[a fit to the RPA's screening (on r2SCAN's bands)] TeO3 (R-3c, no. 167): screening parameter = 1.44 Å⁻¹
[a fit to the RPA's screening (on r2SCAN's bands)] Ta2BiY2LaO12 (P2/c, no. 13): screening parameter = 1.41 Å⁻¹
[a fit to the RPA's screening (on r2SCAN's bands)] ScYO3 (R3c, no. 161): screening parameter = 1.45 Å⁻¹
[a fit to the RPA's screening (on r2SCAN's bands)] AlScO3 (P63/mmc, no. 194): screening parameter = 1.46 Å⁻¹